Relaxed structures from a DFT study of Si on Hf's site near the interface of HfO2 on Si(001)

They can include metastable forms and reference structures, such as a clean host or a free molecule. Learned potentials proposed many of the starting structures, and made any amorphous part.

A periodic cell (H8Hf77O180Si209), relaxed in HSE06:
474
Lattice="10.8885 10.8885 0 -10.8885 10.8885 0 -0.3885 -0.5417 31.6355" pbc="T T T"
O 1.319 9.367 0.198
O 1.284 20.259 0.207
O 1.143 4.124 0.277
O 1.119 15.002 0.313
Si -3.303 8.386 0.365
Si 7.605 8.382 0.402
Si 0.136 10.483 0.41
Si -5.597 10.694 0.436
Si 0.123 21.396 0.428
Si 2.378 3.077 0.52
Si 5.323 10.693 0.477
Si 2.344 13.941 0.545
Si -0.052 5.182 0.638
Si 2.369 8.225 0.717
Si -3.478 14.064 0.741
Si -5.082 15.861 0.709
Si -0.065 16.069 0.667
Si 2.339 19.123 0.719
Si 7.422 14.089 0.754
Si 5.828 15.906 0.753
Si 1.218 1.325 1.689
Si -1.602 9.478 1.676
Si 9.294 9.485 1.703
Si 1.201 12.192 1.703
Si -4.391 12.213 1.83
Si 6.513 12.233 1.847
Si -1.608 4.039 1.939
Si 3.948 4.101 1.909
Si -4.191 6.811 1.939
Si 6.672 6.783 1.9
Si -7.002 9.497 1.91
Si 3.899 9.491 1.924
Si -1.625 14.907 1.938
Si 3.942 14.995 1.892
Si 1.109 6.736 1.963
Si 1.105 17.624 1.977
Si -2.904 10.866 3.107
Si 7.989 10.875 3.12
Si -0.178 2.612 3.153
Si 5.268 8.11 3.247
Si -0.291 8.15 3.192
Si -8.37 10.909 3.196
Si 2.522 10.904 3.201
Si -0.19 13.489 3.158
Si -0.289 19.041 3.206
Si 2.567 5.436 3.266
Si -2.841 5.479 3.322
Si -5.625 8.129 3.251
Si -5.701 13.541 3.271
Si 5.191 13.562 3.27
Si 2.571 16.324 3.266
Si -2.868 16.352 3.306
Si 1.181 4.013 4.533
Si -4.238 9.517 4.536
Si 1.13 9.511 4.52
Si 6.652 9.51 4.531
Si -1.557 12.181 4.543
Si 9.342 12.189 4.543
Si 1.177 14.899 4.527
Si 1.132 20.404 4.526
Si 3.893 6.789 4.627
Si -7.03 12.202 4.633
Si 3.862 12.211 4.627
Si -4.286 14.936 4.57
Si 6.612 14.95 4.57
Si 3.894 17.682 4.627
Si -1.507 6.807 4.671
Si -1.526 17.684 4.657
Si -0.133 5.394 5.936
Si 2.501 8.158 5.919
Si 7.972 8.163 5.948
Si -5.61 10.844 5.926
Si -0.209 10.839 5.927
Si 5.278 10.843 5.916
Si 10.682 10.844 5.93
Si -2.904 13.567 5.906
Si 7.989 13.573 5.904
Si -0.142 16.279 5.926
Si 2.503 19.048 5.921
Si 2.511 2.691 5.958
Si 5.252 5.399 5.953
Si -2.914 8.166 5.951
Si 2.51 13.581 5.955
Si 5.256 16.295 5.954
Si 1.154 1.319 7.288
Si -1.528 4.041 7.262
Si 3.891 4.041 7.316
Si -4.263 6.782 7.286
Si 1.2 6.761 7.311
Si 6.622 6.78 7.281
Si -6.987 9.487 7.271
Si -1.547 9.492 7.321
Si 3.9 9.489 7.264
Si 9.34 9.491 7.316
Si -4.257 12.209 7.292
Si 1.154 12.206 7.283
Si 6.633 12.208 7.283
Si -1.53 14.926 7.26
Si 3.892 14.931 7.312
Si 1.194 17.648 7.304
Si -0.186 2.688 8.644
Si -2.88 5.415 8.61
Si -5.637 8.12 8.641
Si 5.248 8.121 8.635
Si -8.344 10.852 8.617
Si 2.545 10.851 8.614
Si -0.186 13.575 8.642
Si -2.881 16.305 8.605
Si 2.553 5.406 8.69
Si -0.182 8.114 8.663
Si -2.906 10.852 8.678
Si 7.981 10.851 8.673
Si -5.62 13.563 8.659
Si 5.269 13.56 8.654
Si 2.55 16.294 8.685
Si -0.184 19.004 8.659
Si -1.529 1.334 10.008
Si 1.177 4.025 10.027
Si -4.231 4.063 9.966
Si -1.536 6.737 10.018
Si -6.952 6.756 10.03
Si 3.937 6.76 10.03
Si -9.68 9.485 9.98
Si -4.29 9.474 10.016
Si 1.213 9.485 9.98
Si 6.596 9.473 10.011
Si -7.002 12.191 10.003
Si -1.526 12.222 10.011
Si 3.889 12.189 10.001
Si 1.177 14.913 10.025
Si -4.231 14.957 9.965
Si -1.539 17.627 10.014
Si -0.133 -0.025 11.332
Si -2.875 2.728 11.338
Si -8.322 8.135 11.349
Si -0.129 10.859 11.334
Si -2.872 13.623 11.332
Si 2.539 2.653 11.386
Si -5.581 5.373 11.371
Si -0.168 5.387 11.399
Si 5.308 5.38 11.371
Si -2.937 8.076 11.353
Si 2.569 8.136 11.354
Si 7.948 8.078 11.351
Si -5.66 10.835 11.377
Si 5.229 10.829 11.379
Si 2.539 13.537 11.383
Si -0.17 16.278 11.394
Si -1.525 9.473 12.587
Si 9.358 9.478 12.584
Si -4.293 12.293 12.614
Si 6.596 12.281 12.623
Si 3.945 4 12.704
Si 1.251 6.751 12.7
Si 3.944 14.88 12.704
Si 1.249 17.639 12.696
Si 1.197 1.297 12.789
Si -1.519 4.025 12.782
Si -4.255 6.71 12.787
Si 6.632 6.715 12.79
Si -7.008 9.466 12.778
Si 3.886 9.463 12.787
Si 1.202 12.18 12.79
Si -1.52 14.917 12.78
Si -2.88 10.925 13.811
Si 8.009 10.918 13.831
Si -0.173 8.127 13.944
Si -0.172 19.026 13.933
Si 2.649 5.386 14.059
Si -5.656 8.072 14.117
Si 5.236 8.07 14.135
Si -5.612 13.548 14.114
Si 5.27 13.533 14.119
Si 2.644 16.267 14.053
Si -0.127 2.689 14.168
Si -2.878 5.348 14.178
Si -8.346 10.828 14.193
Si 2.543 10.821 14.202
Si -0.128 13.576 14.159
Si -2.882 16.241 14.178
Si -4.193 9.577 15.134
Si 6.702 9.569 15.164
Si -1.61 1.276 15.348
Si -1.614 12.165 15.331
Si -1.389 6.732 15.372
Si -9.774 9.402 15.441
Si 1.118 9.389 15.448
Si -1.389 17.631 15.354
Si -4.279 3.985 15.549
Si 1.32 4.069 15.479
Si 1.317 14.946 15.477
Si -6.964 6.69 15.571
Si 3.927 6.688 15.593
Si -6.909 12.149 15.55
Si 3.98 12.132 15.57
Si -4.278 14.884 15.56
Si -2.742 8.312 16.38
Si 8.17 8.314 16.407
Si 2.006 7.578 16.648
Si -0.578 10.528 16.629
Si 1.999 18.466 16.618
Si 0.352 5.829 16.698
Si 10.321 10.534 16.654
Si 0.347 16.721 16.669
Si 2.914 2.931 16.849
Si 5.596 10.841 16.789
Si -5.3 10.851 16.754
Si -3.19 13.172 16.763
Si 7.695 13.172 16.771
Si 2.907 13.809 16.856
Si 5.142 5.156 17.043
Si 5.136 16.043 17.008
O -3.912 7.54 17.164
O 7.039 7.53 17.234
O -1.723 9.422 17.2
O 9.184 9.421 17.233
O -4.248 12.007 17.298
O 6.646 12.005 17.323
O 4.037 3.978 17.524
O 4.033 14.868 17.5
H -2.526 2.857 17.966
O -5.799 9.878 18
O 5.118 9.866 18.042
H -2.516 13.739 17.956
H 2.22 18.872 18.025
O -0.282 0.307 18.131
H 2.251 7.985 18.051
O -0.304 11.19 18.107
O 2.319 2.308 18.229
O -0.016 5.362 18.195
O -0.038 16.276 18.166
O 2.344 13.207 18.267
O -5.175 5.723 18.426
O 5.717 5.719 18.471
Hf -4.896 7.878 18.865
Hf 6.031 7.882 18.913
O -3.174 8.847 19.278
O 7.734 8.877 19.365
Hf 1.016 12.215 19.439
Hf 1.014 1.393 19.46
Hf -1.705 10.16 19.489
Hf 9.224 10.178 19.541
O -6.916 7.937 19.571
O 4.029 7.94 19.634
O 1.828 10.288 19.594
O -9.055 10.346 19.679
O -0.309 2.825 19.782
O -2.322 6.061 19.779
Hf -7.057 10.008 19.804
Hf 3.82 10.025 19.839
O -0.293 13.664 19.77
O -2.822 11.826 19.885
O 4.316 12.008 19.939
Hf -0.696 15.677 19.936
O -2.245 16.952 19.894
Hf -0.765 4.83 19.952
O 8.054 11.805 19.986
O -6.545 11.996 19.954
O -4.895 13.922 20.038
O 5.926 13.94 20.037
Hf 3.838 14.138 20.142
Hf -6.937 14.125 20.209
O -0.654 8.633 20.295
O 2.383 15.539 20.262
O -0.586 19.554 20.348
Hf -4.062 4.938 20.435
O 2.536 4.669 20.459
Hf -3.994 15.811 20.477
O -4.394 7.042 20.586
O 6.528 7.034 20.635
O -2.373 3.767 20.716
O -2.326 14.63 20.692
O -0.315 0.414 20.792
O -5.232 9.816 20.777
O -0.322 11.239 20.795
Hf -4.641 11.922 20.789
Hf 6.211 12.021 20.814
O 5.672 9.919 20.863
O 4.744 15.984 20.899
O 2.14 2.069 21.04
Hf 3.208 17.439 20.968
O 4.878 5.067 21.081
Hf 3.389 6.626 21.131
Hf -2.566 7.788 21.061
O 2.062 12.862 21.067
Hf -2.52 18.668 21.113
Hf -1.627 2.004 21.428
Hf -1.633 12.854 21.389
O 0.355 5.32 21.513
Hf -9.93 9.604 21.485
Hf 0.909 9.562 21.487
O -2.544 9.842 21.544
O 0.302 16.184 21.548
O 1.615 7.642 21.59
O 8.551 9.783 21.648
O 1.588 18.573 21.64
O 3.069 10.051 21.737
O -7.692 9.935 21.758
O -3.532 12.834 22.227
O -6.835 13.869 22.22
O 3.833 14.021 22.165
Hf 1.708 3.889 22.271
O 7.358 12.895 22.286
Hf 1.648 14.727 22.305
O -1.745 6.438 22.411
O -6.372 7.322 22.358
O 4.473 7.625 22.402
O -0.16 2.914 22.537
O -4.098 5.042 22.471
O -3.897 15.9 22.535
O -0.197 13.682 22.557
O -1.591 17.567 22.565
O -5.679 11.516 22.674
O 5.139 11.655 22.7
Hf -7.692 11.847 22.729
Hf 3.124 11.862 22.745
O 2.784 16.397 22.689
Hf -5.472 9.031 22.788
O 3.06 5.473 22.938
Hf 5.549 9.169 22.857
Hf 0.188 6.808 22.981
O -3.596 8.045 22.999
O -0.466 8.79 23.008
O -9.65 10.958 23.023
O 7.32 8.109 23.071
Hf 4.788 15.862 23.1
Hf 0.4 17.605 23.132
O 1.157 10.781 23.219
Hf -5.834 15.494 23.247
O -1.476 0.817 23.374
O -1.62 11.672 23.427
O -0.055 19.788 23.524
Hf -2.235 9.759 23.566
O 2.139 2.405 23.714
Hf 8.758 9.841 23.656
O 2.082 13.245 23.804
Hf -3.067 6.073 23.987
O 6.865 10.508 24.026
Hf -2.976 17.008 24.037
Hf 0.3 1.601 24.053
O 0.867 5.096 24.062
O -4.133 10.309 24.101
Hf -4.155 12.341 24.096
Hf 0.208 12.41 24.117
Hf 6.566 12.514 24.1
O 0.727 15.82 24.064
O 5.405 14.233 24.248
O 1.691 7.76 24.353
O -4.999 14.11 24.419
O 5.788 6.072 24.536
O -7.684 10.583 24.475
O 3.29 10.684 24.544
O -5.077 6.025 24.573
O 1.959 18.291 24.607
O -0.968 6.667 24.82
O -5.963 8.632 24.785
O 5.027 8.786 24.849
O -0.881 17.568 24.931
Hf 2.595 6.025 24.962
O 3.436 15.785 25.037
O 3.715 4.339 25.096
Hf -9.439 9.548 25.107
O -2.442 4.469 25.226
Hf 1.636 9.618 25.244
O -2.342 15.385 25.265
Si 2.597 17.104 25.531
O 0.26 2.934 25.555
O -2.041 9.666 25.65
O -5.79 12.144 25.608
O 0.225 13.75 25.607
O -3.233 7.206 25.74
O 8.788 9.672 25.709
O -10.168 11.316 25.715
O 5.072 12.288 25.68
O 7.819 12.485 25.725
Hf -0.418 4.857 25.765
O 0.714 11.309 25.807
O -2.966 12.393 25.787
Hf -0.347 15.725 25.792
O -3.225 18.081 25.775
Hf -6.336 10.259 25.969
Hf 4.25 14.131 25.973
Hf -5.184 7.302 26.121
Hf 5.685 7.341 26.107
Hf 4.617 10.385 26.077
Hf -6.474 13.9 26.326
O 3.661 6.918 26.47
Hf -1.461 7.854 26.517
O 1.396 5.708 26.558
O -7.245 6.924 26.598
Hf -1.465 18.715 26.575
O 0.354 8.745 26.724
O 1.489 16.66 26.652
O 0.293 19.702 26.69
O -8.017 9.548 26.814
Hf -3.14 3.301 26.909
O 2.957 9.571 26.863
Hf -3.07 14.184 26.888
O 5.77 14.941 26.946
O -4.935 15.053 26.905
O -4.756 9.21 27.048
O 6.208 9.304 27.072
Hf 0.467 1.859 27.328
O 2.546 2.708 27.3
O -1.151 3.419 27.348
Hf -2.888 10.748 27.292
Hf 7.965 10.759 27.315
O 2.659 13.696 27.289
Hf 0.464 12.726 27.388
O -1.11 14.315 27.416
O -1.022 6.034 27.484
O -0.962 16.944 27.563
O -1.095 0.553 27.823
O -1.087 11.432 27.865
O -6.453 11.194 27.982
O -4.779 6.728 28.099
Hf 2.354 6.723 28.119
O 6.145 6.771 28.084
O 4.445 11.241 28.072
O -3.79 12.574 28.062
O 7.098 12.58 28.071
O -1.971 8.955 28.167
O 8.878 8.951 28.226
Hf 2.456 17.674 28.379
O 3.688 5.314 28.639
O -9.509 11.177 28.56
O 1.413 11.154 28.581
O -3.1 4.347 28.73
Hf -0.083 9.754 28.687
O -3.085 15.232 28.744
Hf -0.146 20.686 28.711
Hf -7.881 9.991 28.822
O -6.15 13.84 28.784
O 3.742 16.192 28.776
Hf 3.086 9.975 28.946
Hf -5.03 15.794 28.872
O 0.555 3.031 29.021
Hf -0.763 4.676 28.995
Hf -5.058 4.862 28.979
O 1.61 8.498 29.031
O 0.621 13.936 29.039
Hf -0.715 15.579 29.039
Hf 2.54 3.638 29.109
O -6.737 8.305 29.146
O -9.374 8.542 29.06
O 1.221 5.409 29.174
O 4.334 8.432 29.203
Hf -4.692 8.465 29.191
Hf 6.329 8.505 29.206
O -4.024 10.391 29.179
Hf 2.608 14.501 29.158
O 6.943 10.433 29.26
Hf -5.265 12.045 29.28
O 4.832 13.884 29.254
O 1.279 16.31 29.273
Hf 5.659 12.069 29.365
O -3.461 7.417 30.457
O 7.448 7.378 30.506
O -0.679 10.244 30.524
O 10.187 10.301 30.55
O -6.522 10.79 30.63
O 4.368 10.809 30.695
O -8.146 13.341 30.72
O 2.668 13.262 30.742
O -5.538 15.763 30.791
O -5.437 5.099 30.895
O -1.125 5.111 30.893
H -3.637 13.186 30.901
H 7.315 13.21 30.928
O -1.128 16.014 30.924
H 2.643 7.026 31.193
H 2.604 17.931 31.179
O -4.914 8.97 31.573
O 6.036 8.999 31.616
